Computed values

## NiSrAsH in P4/nmm
r2SCAN results
CIE L*: 60
CIE a*: 1
CIELAB b*: 5
C*ab: 5

## Bi2PtPd in P-3m1
r2SCAN results
CIE L*: 85
CIE a*: 1
CIELAB b*: 7
C*ab: 7

## Ru5FeV4 in P4/mmm
r2SCAN results
CIE L*: 82
CIE a*: 1
CIELAB b*: -3
C*ab: 3

## Pt2Ti in Cmcm
r2SCAN results
CIE L*: 78
CIE a*: 0.00
CIELAB b*: -4
C*ab: 4